Simulation summary

CdMoN2 [P63mc]; PBEsol; reflectance (589 nm) 38.91 %; real part of the complex refractive index at 589 nm 3.603; imaginary part of the refractive index at 589 nm 1.551; real part of the complex refractive index at 193 nm 1.958; imaginary part of the refractive index at 193 nm 2.437